Relaxed structures from a DFT study of Si on Al's site at the Al core of the 90° Shockley partial in AlAs (F-43m)

They can include metastable forms and reference structures, such as a clean host or a free molecule. Learned potentials proposed many of the starting structures, and made any amorphous part.

The defect in the dipole's cell (Al287As288Si, charge -1), relaxed in r2SCAN:
576
Lattice="19.6482 -19.728 0.0167 22.0094 19.728 -0.0284 0 0 16.0645" pbc="T T T"
As 20.431 -16.859 0.028
Al 22.718 -16.022 0.037
As 15.678 -13.563 0.028
As 22.626 -13.566 0.017
Al 17.998 -12.738 0.026
As 10.992 -10.274 0.034
As 17.976 -10.272 0.017
Al 20.297 -9.45 0.012
Al 13.324 -9.433 0.01
As 20.337 -6.988 0.008
Al 29.489 -6.274 0.013
Al 22.658 -6.162 0.001
Al 8.609 -6.131 0.026
Al 15.718 -6.15 0.004
As 29.517 -3.855 0.003
As 8.516 -3.664 0.028
Al 3.814 -2.87 0.029
Al 18.215 -2.868 -0.001
As 38.186 -0.419 0.014
Al 1.119 0.414 0.025
As 35.465 2.83 0.031
As 7.627 2.885 0.008
As 21.202 2.874 -0.01
Al 23.541 3.704 -0.011
Al 37.778 3.693 0.014
Al 16.689 3.763 -0.007
As 30.665 6.086 0.031
As 16.753 6.204 0.001
As 23.642 6.166 -0.004
Al 19.052 7.011 -0.004
Al 25.978 6.973 0.002
Al 32.995 6.955 0.02
As 26.005 9.443 0.003
As 19.064 9.463 0.004
Al 14.453 10.244 0.019
Al 21.367 10.287 -0.002
Al 28.332 10.267 0.015
As 21.322 12.746 -0.001
As 28.301 12.739 0.004
Al 16.69 13.551 0.017
Al 23.629 13.566 -0.002
As 23.516 16.026 -0.009
Al 18.845 16.856 0.007
As 36.226 -3.727 0.051
Al 31.77 -2.956 0.113
As 31.464 -0.59 0.104
As 3.475 -0.416 0.073
Al 7.935 0.423 0.059
Al 35.804 0.351 0.114
Al 30.668 3.581 0.07
As 14.414 12.686 0.054
Al 13.981 0.611 0.241
Al 11.651 0.611 1.334
As 12.255 -3.575 1.859
Al 24.382 0.412 1.924
As 10.971 2.931 1.917
As 16.978 -16.849 2.039
Al 19.281 -16.021 2.039
As 19.175 -13.561 2.029
As 26.068 -13.525 1.999
Al 14.476 -12.766 2.037
Al 21.481 -12.737 2.026
As 14.477 -10.279 2.025
As 21.448 -10.28 2.018
As 28.341 -10.278 1.993
Al 23.754 -9.456 2.013
Al 30.659 -9.514 2.005
Al 9.828 -9.408 2.042
Al 16.811 -9.449 2.026
As 30.645 -7.089 2.003
As 16.855 -6.978 2.025
As 23.779 -7.002 2.009
As 9.839 -6.907 2.032
Al 19.193 -6.159 2.017
Al 26.088 -6.19 2.001
Al 12.189 -6.064 1.957
As 5.031 -3.677 2.043
As 19.329 -3.697 2.018
As 26.176 -3.736 1.997
Al 21.673 -2.862 2
Al 28.483 -2.929 1.997
Al 14.703 -2.816 1.984
As 28.825 -0.487 2.013
As 22.017 -0.412 1.986
Al 17.544 0.413 2.026
Al 39.339 0.42 1.999
As 4.223 2.869 2.017
As 17.768 2.873 2
As 24.706 2.867 1.986
Al 27.087 3.649 1.985
Al 34.216 3.561 2.05
Al 20.076 3.708 2.001
Al 6.479 3.761 1.993
Al 13.239 3.801 1.967
As 27.151 6.13 2.002
As 34.157 6.074 2.022
As 13.299 6.233 2
As 20.179 6.168 2.003
Al 29.501 6.936 2.039
Al 8.717 7.015 1.961
Al 15.607 7.002 2.008
Al 22.493 6.997 2.003
As 15.61 9.445 2.019
As 29.519 9.433 2.022
As 22.522 9.461 2.007
Al 17.904 10.274 2.01
Al 24.841 10.283 2.008
As 17.859 12.726 2.012
As 24.809 12.75 2.008
Al 20.15 13.559 2.007
Al 27.129 13.584 2.015
As 20.035 16.013 1.999
Al 22.321 16.848 1.999
As 22.023 19.305 1.997
Al 32.914 -6.21 2.077
As 32.866 -3.768 2.143
Al 7.353 -2.803 2.076
Al 35.105 -2.808 2.061
As 15.267 -0.421 2.058
As 34.583 -0.432 2.064
Al 4.646 0.426 2.075
As 31.806 2.735 2.117
As 7.025 -0.351 2.186
Al 31.24 0.3 2.295
As 11.786 -0.388 3.654
Al 11.197 -2.76 3.929
Al 27.674 0.396 3.919
Al 35.915 0.38 3.889
As 20.443 -16.854 4.046
Al 22.736 -16.023 4.046
As 15.691 -13.558 4.039
As 22.632 -13.568 4.033
Al 18.009 -12.736 4.036
Al 24.928 -12.74 4.024
As 10.99 -10.278 4.044
As 17.983 -10.274 4.029
As 24.888 -10.293 4.019
Al 20.302 -9.453 4.026
Al 27.191 -9.491 4.004
Al 13.313 -9.405 4.022
As 27.186 -7.057 4.007
As 20.34 -6.993 4.021
As 13.334 -6.91 3.998
Al 29.503 -6.332 4.008
Al 22.657 -6.166 4.016
Al 15.695 -6.124 4.029
Al 8.681 -6.014 4.044
As 29.496 -3.922 3.985
As 15.798 -3.655 4.035
As 22.778 -3.708 4.011
As 36.275 -3.737 4.025
Al 3.792 -2.878 4.042
Al 18.184 -2.851 4.021
Al 25.099 -2.884 4.001
As 3.46 -0.423 4.039
As 25.368 -0.429 3.991
As 38.272 -0.416 4.02
Al 1.134 0.42 4.025
Al 14.086 0.395 4.028
Al 20.913 0.423 4.02
As 28.219 2.824 4.027
As 35.494 2.843 4.04
As 14.327 2.866 3.958
As 21.211 2.877 4.006
As 7.568 3.006 4.013
Al 16.627 3.694 4
Al 23.548 3.705 3.993
Al 37.8 3.704 4.017
Al 9.868 3.786 3.951
As 9.864 6.228 3.958
As 16.724 6.153 4.011
As 23.653 6.172 4.006
Al 32.993 6.949 4.024
Al 12.163 7.022 4.004
Al 19.029 6.982 4.01
Al 25.987 6.99 4.003
As 19.052 9.439 4.012
As 12.155 9.455 4.01
As 26.025 9.467 4.012
Al 14.461 10.247 4.025
Al 21.355 10.272 4.014
Al 28.357 10.308 4.02
As 14.434 12.685 4.042
As 21.313 12.731 4.014
As 28.361 12.801 4.015
Al 16.713 13.543 4.022
Al 23.618 13.555 4.014
As 23.5 16.014 4.01
Al 18.888 16.856 4.012
As 8.712 -3.493 4.053
As 18.568 -0.408 4.076
Al 30.649 3.573 4.106
As 30.657 6.077 4.069
Al 31.718 -3.036 4.189
Al 8.045 0.609 4.294
As 31.249 -0.624 4.713
Al 10.373 0.604 5.373
As 28.929 -0.615 5.757
As 34.907 -0.457 5.945
As 10.987 2.934 5.933
As 19.175 -13.56 6.048
As 26.07 -13.526 6.046
Al 14.513 -12.725 6.042
Al 21.483 -12.739 6.042
As 14.491 -10.251 6.027
As 21.448 -10.281 6.036
As 28.344 -10.275 6.012
Al 23.757 -9.46 6.028
Al 30.655 -9.494 6.034
Al 9.828 -9.407 6.049
Al 16.824 -9.44 6.034
As 30.649 -7.062 6.037
As 16.865 -6.977 6.025
As 23.78 -7.006 6.025
As 9.838 -6.908 6.05
Al 19.199 -6.159 6.027
Al 26.092 -6.207 6.017
Al 12.187 -6.063 6.026
As 26.172 -3.757 6.012
As 5.011 -3.705 6.04
As 19.332 -3.701 6.02
As 12.247 -3.572 6.022
Al 28.49 -3.028 5.98
Al 21.671 -2.866 6.018
Al 35.148 -2.921 6.031
Al 7.321 -2.814 6.048
As 22.009 -0.417 6.029
Al 24.326 0.44 6.003
Al 39.382 0.43 6.015
As 4.219 2.875 6.043
As 17.746 2.87 6.013
As 24.679 2.888 6.014
Al 13.276 3.732 5.975
Al 20.066 3.698 6.01
Al 27.042 3.701 6.001
Al 34.303 3.683 6.049
Al 6.487 3.757 6.039
As 13.297 6.181 5.996
As 20.173 6.162 6.017
As 27.135 6.168 6.023
As 34.201 6.157 6.035
Al 8.721 7.013 5.975
Al 15.598 6.988 6.017
Al 22.49 6.989 6.014
Al 29.484 6.968 6.046
As 15.607 9.435 6.029
As 22.518 9.452 6.021
As 29.512 9.456 6.034
Al 17.907 10.257 6.021
Al 24.838 10.271 6.02
As 17.87 12.705 6.019
As 24.801 12.735 6.021
Al 20.158 13.555 6.025
Al 27.119 13.564 6.018
As 20.05 16.012 6.021
Al 22.336 16.853 6.025
As 22.075 19.316 6.032
As 16.976 -16.846 6.06
Al 19.284 -16.021 6.057
Al 32.951 -6.278 6.08
As 32.924 -3.845 6.136
Al 14.663 -2.794 6.062
Al 4.485 0.417 6.087
Al 17.373 0.424 6.067
As 31.968 2.815 6.141
As 6.758 -0.412 6.151
As 14.984 -0.347 6.177
Al 32.66 0.428 6.408
As 10.236 -0.411 7.673
Al 10.846 -2.793 7.942
As 25.544 -0.415 7.936
Al 27.937 0.413 7.86
Al 35.975 0.387 7.943
Al 9.894 3.78 7.942
Al 24.93 -12.713 8.046
As 17.978 -10.268 8.047
As 24.905 -10.263 8.04
Al 27.213 -9.454 8.021
Al 13.323 -9.43 8.04
Al 20.3 -9.447 8.042
As 13.365 -6.953 8.014
As 20.34 -6.985 8.038
As 27.233 -7.004 8.026
Al 22.662 -6.159 8.031
Al 29.547 -6.216 8.039
Al 15.715 -6.149 8.035
As 29.613 -3.755 8.028
As 36.282 -3.788 8.031
As 15.849 -3.691 8.026
As 22.792 -3.697 8.025
Al 18.209 -2.866 8.032
Al 25.119 -2.862 8.008
As 18.563 -0.422 8.03
As 38.29 -0.432 8.023
Al 20.886 0.428 8.019
As 7.641 2.881 8.02
As 21.194 2.88 8.025
As 28.249 2.857 7.984
As 14.412 3.015 8.009
Al 23.531 3.714 8.021
Al 37.803 3.706 8.043
Al 16.696 3.767 8.025
As 9.861 6.216 7.977
As 16.756 6.209 8.029
As 23.637 6.174 8.03
Al 12.169 6.99 8.003
Al 19.055 7.013 8.029
Al 25.971 6.984 8.035
Al 32.993 6.965 8.04
As 12.16 9.424 8.012
As 19.065 9.464 8.035
As 26.001 9.452 8.036
Al 14.463 10.225 8.044
Al 21.37 10.284 8.033
Al 28.33 10.273 8.044
As 21.325 12.743 8.036
As 28.301 12.745 8.035
Al 16.722 13.496 8.029
Al 23.633 13.564 8.034
As 23.524 16.024 8.035
Al 18.889 16.832 8.031
As 20.443 -16.853 8.07
Al 22.73 -16.017 8.058
As 15.682 -13.555 8.057
As 22.638 -13.558 8.053
Al 18.005 -12.733 8.054
As 10.99 -10.268 8.061
Al 8.61 -6.126 8.063
As 8.522 -3.661 8.071
Al 3.823 -2.868 8.063
As 3.484 -0.416 8.147
Al 1.142 0.422 8.098
Al 7.971 0.422 8.097
As 35.486 2.83 8.061
Al 30.652 3.624 8.088
As 30.655 6.113 8.055
As 14.433 12.665 8.078
Al 31.936 -3.023 8.204
Al 13.988 0.618 8.276
As 32.501 -0.617 8.697
Al 11.661 0.615 9.368
As 34.763 -0.611 9.831
As 12.265 -3.58 9.894
As 28.82 -0.475 9.913
As 10.978 2.936 9.939
As 26.078 -13.555 10.045
As 21.451 -10.273 10.048
As 28.337 -10.281 10.026
Al 30.655 -9.526 10.033
Al 23.759 -9.448 10.044
As 30.642 -7.098 10.035
As 23.789 -6.993 10.037
Al 19.193 -6.159 10.047
Al 26.101 -6.182 10.029
Al 12.195 -6.067 9.993
As 19.329 -3.696 10.048
As 26.196 -3.723 10.017
Al 21.672 -2.859 10.03
Al 28.509 -2.934 10.024
Al 14.71 -2.823 10.019
As 22.02 -0.408 10.015
Al 24.38 0.425 9.962
Al 39.326 0.43 10.047
As 17.767 2.875 10.037
As 24.7 2.876 10.017
Al 6.488 3.724 9.999
Al 20.075 3.712 10.041
Al 27.076 3.667 10.024
Al 13.247 3.802 9.993
As 27.147 6.143 10.035
As 34.15 6.08 10.044
As 13.301 6.232 10.03
As 20.178 6.173 10.042
Al 8.717 7.012 9.982
Al 15.61 6.997 10.04
Al 22.493 7.001 10.042
As 22.524 9.465 10.045
Al 17.908 10.265 10.048
Al 24.845 10.288 10.046
As 24.817 12.758 10.047
Al 20.153 13.55 10.046
Al 27.139 13.594 10.048
As 20.037 16.007 10.046
Al 22.322 16.846 10.039
As 22 19.302 10.046
As 16.983 -16.843 10.074
Al 19.287 -16.012 10.072
As 19.173 -13.555 10.061
Al 14.476 -12.766 10.065
Al 21.48 -12.73 10.054
As 14.475 -10.279 10.055
Al 9.831 -9.408 10.073
Al 16.81 -9.449 10.056
As 16.855 -6.978 10.055
As 9.845 -6.91 10.063
Al 32.936 -6.316 10.128
As 5.048 -3.657 10.082
Al 35.15 -3.042 10.056
Al 7.383 -2.806 10.133
As 15.254 -0.423 10.104
Al 4.639 0.444 10.142
Al 17.535 0.414 10.071
As 31.765 2.783 10.141
As 4.222 2.878 10.056
Al 34.198 3.575 10.058
Al 29.492 6.956 10.07
As 15.612 9.437 10.054
As 29.516 9.447 10.052
As 17.862 12.716 10.055
As 32.897 -3.89 10.238
As 7.069 -0.316 10.298
Al 31.069 0.4 10.381
As 11.751 -0.385 11.689
Al 27.729 0.385 11.916
As 24.885 -10.296 12.049
Al 27.188 -9.493 12.037
As 27.182 -7.057 12.039
As 20.34 -6.994 12.049
As 13.34 -6.913 12.032
Al 29.499 -6.334 12.041
Al 22.657 -6.163 12.043
As 29.493 -3.921 12.015
As 22.784 -3.705 12.034
Al 25.106 -2.878 12.025
Al 11.212 -2.772 11.963
As 25.406 -0.424 12.002
As 38.121 -0.423 11.993
Al 35.733 0.404 12.001
As 28.224 2.824 12.048
As 14.322 2.865 11.991
As 21.215 2.877 12.041
Al 16.627 3.694 12.037
Al 23.553 3.703 12.036
Al 37.788 3.692 12.043
Al 9.895 3.794 11.962
As 9.852 6.226 11.989
As 16.721 6.152 12.049
As 23.656 6.171 12.043
Al 12.16 7.01 12.034
Al 19.026 6.984 12.049
Al 25.991 6.986 12.048
As 12.148 9.441 12.041
As 26.027 9.465 12.049
Al 18.863 16.85 12.045
As 20.439 -16.85 12.081
Al 22.727 -16.009 12.077
As 15.676 -13.569 12.07
As 22.624 -13.559 12.064
Al 17.998 -12.742 12.067
Al 24.924 -12.744 12.053
As 10.993 -10.277 12.075
As 17.977 -10.278 12.06
Al 20.298 -9.455 12.055
Al 13.317 -9.407 12.056
Al 15.7 -6.126 12.063
Al 8.688 -6.034 12.08
As 36.261 -3.759 12.106
As 15.806 -3.659 12.069
As 8.735 -3.509 12.09
Al 3.789 -2.877 12.078
Al 18.191 -2.852 12.055
As 3.426 -0.425 12.074
As 18.578 -0.409 12.109
Al 1.096 0.422 12.07
Al 14.068 0.4 12.071
Al 20.926 0.422 12.058
As 35.452 2.855 12.054
As 7.586 2.965 12.065
Al 30.634 3.624 12.148
As 30.65 6.111 12.097
Al 32.994 6.954 12.059
As 19.048 9.443 12.057
Al 14.462 10.212 12.069
Al 21.354 10.274 12.053
Al 28.358 10.308 12.058
As 14.438 12.642 12.107
As 21.311 12.734 12.057
As 28.363 12.803 12.051
Al 16.708 13.516 12.072
Al 23.618 13.557 12.052
As 23.497 16.016 12.051
Al 31.715 -3.034 12.223
Si 8.051 0.636 12.331
As 31.216 -0.62 12.618
Al 10.371 0.604 13.405
As 28.904 -0.634 13.79
As 28.335 -10.285 14.045
Al 26.077 -6.212 14.048
As 26.149 -3.763 14.039
Al 28.47 -3.049 14.025
Al 21.682 -2.866 14.05
Al 24.375 0.422 14.047
Al 39.249 0.412 14.044
As 10.956 2.929 13.963
As 17.746 2.869 14.048
As 24.694 2.876 14.048
Al 13.268 3.715 14.008
Al 20.068 3.697 14.045
As 13.284 6.167 14.031
Al 8.717 7.006 14.014
Al 22.493 6.988 14.05
As 21.98 19.316 14.046
As 16.95 -16.854 14.086
Al 19.264 -16.029 14.086
As 19.16 -13.567 14.079
As 26.068 -13.541 14.067
Al 14.512 -12.727 14.08
Al 21.468 -12.743 14.076
As 14.493 -10.252 14.061
As 21.438 -10.285 14.067
Al 23.746 -9.463 14.055
Al 30.647 -9.505 14.065
Al 9.832 -9.417 14.086
Al 16.825 -9.442 14.068
As 30.628 -7.077 14.071
As 16.869 -6.978 14.058
As 23.767 -7.01 14.052
As 9.845 -6.918 14.085
Al 32.924 -6.278 14.119
Al 19.203 -6.16 14.058
Al 12.192 -6.07 14.06
As 5.023 -3.687 14.073
As 19.34 -3.703 14.051
As 12.256 -3.576 14.056
Al 35.085 -2.916 14.101
Al 7.343 -2.818 14.058
Al 14.672 -2.797 14.096
As 34.82 -0.457 14.057
As 6.777 -0.364 14.084
As 22.043 -0.42 14.055
Al 4.464 0.441 14.088
Al 17.379 0.421 14.099
As 31.953 2.842 14.137
As 4.208 2.889 14.072
Al 6.478 3.745 14.104
Al 27.062 3.67 14.053
Al 34.276 3.689 14.097
As 27.144 6.146 14.06
As 20.175 6.161 14.052
As 34.201 6.161 14.068
Al 15.59 6.976 14.058
Al 29.488 6.964 14.097
As 15.602 9.423 14.079
As 22.522 9.453 14.055
As 29.515 9.452 14.071
Al 17.897 10.263 14.066
Al 24.843 10.274 14.056
As 17.854 12.717 14.081
As 24.809 12.742 14.054
Al 20.143 13.564 14.062
Al 27.129 13.573 14.055
As 20.022 16.025 14.062
Al 22.31 16.858 14.056
As 32.87 -3.852 14.182
As 14.985 -0.349 14.207
Al 32.547 0.432 14.35
As 10.2 -0.412 15.682
Al 28.042 0.344 15.947
As 13.367 -6.956 16.048
Al 25.118 -2.857 16.049
Al 10.84 -2.8 15.964
As 25.58 -0.424 15.993
Al 20.905 0.42 16.042
As 28.273 2.814 16.03
As 14.402 3.01 16.044
Al 9.88 3.777 15.994
As 9.857 6.213 16.015
Al 12.166 6.99 16.041
As 12.155 9.425 16.046
Al 24.915 -12.719 16.069
As 24.883 -10.277 16.063
Al 27.19 -9.482 16.054
As 27.185 -7.046 16.059
As 15.853 -3.692 16.061
As 22.791 -3.701 16.06
As 18.579 -0.425 16.053
